Calculated properties

HSE06+D3 predicts that monoclinic WO6Se (P2_1/c, no. 14) has an energy of formation of -1.20 eV/atom.
r2SCAN predicts that Tl4Ti3O8 (P-3m1) has an energy of formation of -2.28 eV/atom.